| Compound | Space group | Functional | Remark | Result |
|---|---|---|---|---|
| La2Se2HF | P-6m2 | LDA | - | hole conductivity effective mass (directional harmonic mean) 0.936 mₑ |
| Zr2RuRh | Fm-3m | SG4 | - | DOS near EF (about ±0.2 eV) 0.757 states/eV per atom; Fermi velocity averaged over the Fermi surface 3.906 10⁵ m/s; GH 45.31 GPa; modulus of elasticity (Hill average) 125.9 GPa; C11 227.4 GPa; C12 169.2 GPa |
| Ti2CoS3 | P6322 | PBEsol+SOC | not the ground state; doubtful: it includes the strain energy of another functional's geometry | mixing energy relative to TiS and CoS in the P63/mmc structure 138.0 meV/atom |
| Ag2CuSbS4 | I-42m | r²SCAN | - | formation energy from the elements -0.22 eV/atom |